DFT results

According to PET-MAD, in a cluster expansion on structures that the potential relaxed and DFT didn't, RhIrP in F-43m, No. 216 (pair: Ir Rh) has an order–disorder transition temperature from an MLIP-based cluster expansion of 90 K, a temperature for complete loss of chemical long-range order from an MLIP cluster expansion (CE) of 99 K, a proportion of antisites at 1000 K predicted by a cluster expansion of machine learning interatomic potential energies of 50 % and a cluster-expansion ordering energy based on a machine-learned interatomic potential of 6 meV per atom.